DFT results

[GW (G₀W₀@PBE)] tetragonal K2SbNbO6 (space group P4/mmm, #123): calculated min. direct gap = 2.648 eV